Computed values

Within DFT (r2SCAN), MgPo in P6$_{3}$mc is found to have a volume of 36.9 Å³ per atom. LuW$_{2}$B$_{6}$ in P6/mmm was studied in DFT (r2SCAN), where its volume equals 9.2 Å³ per atom. KGeTaS$_{5}$ in P$\bar{1}$ was studied in r²SCAN+rVV10, where its volume equals 24.1 Å³ per atom. EuTaCrB6 in Imm2 was studied in DFT (r2SCAN), where its volume equals 10.3 Å³ per atom. Within DFT (r2SCAN), Li$_{2}$TiGeO$_{5}$ in P$\bar{1}$ is found to have a volume of 10.4 Å³ per atom. Within HSEsol, Cu$_{2}$HgSI$_{2}$ in Cmc2$_{1}$ is found to have a volume of 26.1 Å³ per atom. Cs2Co3Se4 in Ibam was studied in DFT (r2SCAN), where its volume equals 27.8 Å³ per atom. RbNaTl$_{2}$Te$_{4}$ in I422 was studied in r²SCAN+rVV10, where its volume equals 34.2 Å³ per atom.